Simulation summary

At the r²SCAN level, iridarsenite (IrAs2) [P21/c] shows a calculated band gap volume deformation potential of -1.27 eV, a bandgap shift per unit pressure of 7.6 meV per GPa and a calculated change in the minimum direct gap per unit volumetric strain of -3.74 eV.